First-principles data

Formula  Space group  System  Method  Remark  Result
6R-tantalum disulfide  -  Fe atom occupying a Ta lattice site (site 1 of 2), 1 out of 8  TM  doubtful: it includes the strain energy of another functional's geometry  ΔE_sub 1.94 eV
Ge4 La2 Mn1 Zn3  P-4m2  neutral Mn self-interstitial, 30-atom host supercell  HISS  -  density of electronic states g(E) within roughly 0.4 eV on either side of the Fermi level 0.221 states/eV per atom; spin polarisation near the Fermi level -36.28 %; total spin moment ms of the cell 14.86 μB; maximum local spin moment 4.302 μB
Nb5Mo4Al  P4/mmm  neutral H interstitial, 40-atom cell, from the pure elements  SevenNet-l3i5 (machine-learned potential)  -  ΔEf 0.18 eV
As2 Co4 Hf1  P42/mnm  Si atom occupying an As lattice site, 1 out of 8  DFT (PBEsol)  -  ΔE_sub -0.68 eV
Pt1 Ta1  P4/mmm  (101) slab, t_film = 9.2 Å  MGGAC  -  workfunction 4.92 eV
NiTa2F12  P-1  sheet, 1 layer  r2SCAN+rVV10  -  mean nearest-neighbour (NN) spacing 1.906 Å; z_max − z_min of the atomic positions 7.409 Å; lattice parameter a 4.921 Å; lattice constant b 5.342 Å
Ga2TeS  -  neutral S vacancy in a sheet, 48-atom cell  r2SCAN meta-GGA  doubtful  electron affinity (EA) 4.05 eV
Cu1 Sc1 Se2  -  film with its surfaces parallel to the (110) planes, approximately 11 Å thick, indexed in the ordered unit cell, with S on the outermost Se sites  r2SCAN meta-GGA  -  electron affinity (EA) 4.06 eV